Simulation summary

We ran HSE06 hybrid DFT on tellurium (Te) (space group P3_121) and found that its calculated energy gap is 0.97 eV. In experiments on it, the band gap is 0.34 eV (300 K).
When cesium hexaiodotellurate(IV) (Cs2TeI6) (space group Fm-3m) is calculated with HSE06 hybrid DFT, the calculated energy gap is 2.08 eV. Measurements on it find a band gap of 1.5 eV (indirect).
We ran HSE12+SOC on Ti4Ir2Si3Ge (space group Amm2) and found that its calculated energy gap is 0.00 eV.
When ruthenium tetraoxide (RuO4) (space group C2/c) (pressure: 1 GPa) is calculated with HSE06+D3, the calculated energy gap is 3.78 eV.
We ran HSE06 hybrid DFT on Sc2CuInO5 (space group P3m1) (pressure: 3 GPa) and found that its calculated energy gap is 0.18 eV.
When WRe2S4Se2 (space group P-6m2) is calculated with mBEEF, the calculated energy gap is 0.00 eV.
When Al4BP5 (space group R3m) is calculated with vdW-DF2, the calculated energy gap is 1.07 eV.
When Cu4P2BrCl (space group I-4) is calculated with HSE06 hybrid DFT, the calculated energy gap is 0.00 eV.
We ran r²SCANh on Sn2Ge3Se2Te3 (space group Imm2) (under uniaxial strain of -1.5% in the [001] direction) and found that its calculated energy gap is 0.40 eV.
When Ga5AlP2As4 (space group Pmm2) is calculated with optB88-vdW, the calculated energy gap is 0.96 eV.
We ran HSE06 hybrid DFT on Ag2Cu2TiS4 (space group I-42m) and found that its calculated energy gap is 2.55 eV.
We ran HSE06 hybrid DFT on SrPd2O6 (space group P-31m) and found that its calculated energy gap is 0.00 eV.
We ran SOGGA11-X on orthorhombic CsPbBr3 (space group Pnma) (-0.8% uniaxial strain along [010]) and found that its calculated energy gap is 5.32 eV.
We ran DFT (PBEsol) on Sr2Ir (space group Fm-3m) and found that its calculated energy gap is 0.00 eV.
When Cr3Ge (space group P63/mmc) is calculated with PBEsol+SOC, the calculated energy gap is 0.00 eV. Experimentally, Cr3Ge (A15, Pm-3n) has a band gap of 0 eV (a metal, no gap).
We ran B1WC on CaMgF4 (space group Cmcm) and found that its calculated energy gap is 7.89 eV.
When C38H22 (space group P21/c) is calculated with DD-r²SCANH, the calculated energy gap is 2.37 eV.
When In2Ga3AlAs6 (space group C222) is calculated with GW (G0W0@HSE06), the calculated energy gap is 1.31 eV.
When NbTe3 (space group Cmcm) is calculated with DFT-LDA, the calculated energy gap is 0.00 eV.
We ran HISS on Zn6SnSSe6 (space group R3m) and found that its calculated energy gap is 1.98 eV.
When PbMg2ZnTe4 (space group Pmm2) is calculated with HSE06 hybrid DFT, the calculated energy gap is 1.57 eV.
We ran HSE06 hybrid DFT on manganese hexafluorozirconate (MnZrF6) (space group R-3) (remark: doubtful) and found that its calculated energy gap is 5.73 eV.
We ran MS2 on Rb3CoH6 (space group Fm-3m) (-1.2% biaxial strain in the (111) plane) and found that its calculated energy gap is 3.08 eV.
We ran r2SCAN meta-GGA on Sc2ZrTaN4 (space group P2/m) (under uniaxial strain of +2.25% in the [001] direction) and found that its calculated energy gap is 0.00 eV.
We ran HSE06+D3 on iodotrifluoromethane (CIF3) (space group Cmc2_1) ((010) plane strained biaxially by +1.5%, remaining dimensions unchanged) and found that its calculated energy gap is 4.79 eV.
We ran DFT (PBEsol) on LaSb2 (space group P4/nmm) and found that its calculated energy gap is 0.00 eV. In experiments on LaSb2 (Cmce), the band gap is 0 eV (a metal, no gap).
We ran BEEF-vdW on NbW2S6 (space group Cm) (cell parameters taken from NbW2Se6) and found that its calculated energy gap is 0.00 eV.
We ran HSE12 on CoNi (space group Pmma) (pressure: 20 GPa) and found that its calculated energy gap is 0.00 eV.
When tetragonal perovskite lead(II) titanate ([110]–[001] shear strain: +1.5%) is calculated with LDA+U, the calculated energy gap is 2.17 eV.
When GaBP2 (space group P3m1) is calculated with M08-HX, the calculated energy gap is 3.03 eV.
We ran HSE06@PBE on Ba2HfO4 (space group I4/mmm) ((110) plane strained biaxially by -0.5%) and found that its calculated energy gap is 4.97 eV.
When BaCu2SnGe (space group I4mm) (+2.4% biaxial strain in the (001) plane) is calculated with HSE06 hybrid DFT, the calculated energy gap is 0.00 eV.